Calculated properties

| Formula | Symmetry | System | Functional | Remark | Result |
|---|---|---|---|---|---|
| HfPdNi2Si4 | Pm | -1.2% uniaxial strain along [001] | PET-OMat-S (machine-learned potential) | - | atomic volume 13.9 A^3/atom |
| Hf2CaSrO6 | Pmn21 | - | SevenNet-0 (machine-learned potential) | - | lowest optical phonon frequency at Γ (imaginary shown as negative) 81.67 cm^-1 |
| CuCo3Nb2 | R-3m | (10-10) biaxial strain, ε∥ = +2%, ε⊥ = 0 | SevenNet-0 (machine-learned potential) | - | strain-induced change in total energy 13.95 meV atom⁻¹; mean in-plane normal stress in the tension-positive convention 8.223 GPa |
| LiLaNiSi | F-43m | - | DFT (PBEsol) | without LO-TO splitting | highest Γ-point phonon frequency 336 cm^-1 |
| TiPbZnMgO6 | R3 | with the lattice vectors of MgZnPbMnO6 | r2SCAN meta-GGA | doubtful | average electron effective mass 0.55 m_e |
| Ag2SiS3 | Cmc21 | - | PBEsol+D3(BJ) | - | computed bandgap 1.21 eV |
| In3Al2N4As | Imm2 | - | WC | - | computed bandgap 0.00 eV |
| In3GeBi | P21/m | - | DFT (PBEsol) | - | computed bandgap 0.00 eV |